Computed values

Crystal & Case & Theory & Potential energy gained by the system at time 6.76 fs [eV] & Potential energy gained by the system at time 14.87 fs [eV] & Potential energy gained by the system at time 23.87 fs [eV] & Potential energy gained by the system at time 35.87 fs [eV] & Potential energy gained by the system at time 50.87 fs [eV] & Potential energy gained by the system at time 67.37 fs [eV] \\
\hline
clean Si(100)-p(2×2) buckled-dimer surface after addition of 3.4 HF per nm² & recoil ejection of F from the surface, individual trajectory of fluorine recoiling perpendicularly outward from the very top of the slab, initial kinetic energy 6.819 eV, 1 F–Si bond to the surface, 0 K, 1.18 nm² cell & r2SCAN molecular dynamics & 1.56 & 3.23 & 4.33 & 5.16 & 5.66 & 5.73 \\